First-principles data

When HfPtVS₆ in P312 (using the HfZrVS₆ cell parameters) is calculated with rev-vdW-DF2, the density of states within about 0.2 eV of the Fermi level is 0.443 states/eV per atom, the spin polarisation near the Fermi level is 99.52 % and the largest spin moment on one atom is 1.100 μB.